- non-crystalline InGaZnO4, O atom (neighbours Ga at 2.03 Å (which has 5 O), In at 2.04 Å (4 O), In at 2.22 Å (6 O); 2.34 Å from the defect) at an O vacancy (charge +2; the missing O was bonded to 2 In and 1 Ga; nearest metals In at 2.3 Å, In at 2.5 Å, Ga at 3.0 Å, In at 3.2 Å and Ga at 3.4 Å): HSE06 ΔSCF on r2SCAN geometries (remark: not checked against measurements; a learned potential made the glass; without the cell's charged background, about 0.2 eV higher per unit of positive charge) core-level O 1s binding-energy shift (relative to its element's mean in the defect-free film) 0.33 eV